- amorphous SiO2 surface with 4.1 OH groups per nm², band of the rock of CH3 bonded to Si (mixed with the antisymmetric Si-C stretch of CH3 bonded to Si; the lower in wavenumber of 2 such; one mode per cell) at the reacting site after the step O-H* + SiMe3(OEt) → O-SiMe2(OEt)* + CH4, 1.5 nm² per periodic cell: PBEsol (remark: not checked against measurements; one small patch, and a learned potential made the glass; the product may have lower forms; rough, from few k-points) IIR per cell (in-plane, x + y) 39 km/mol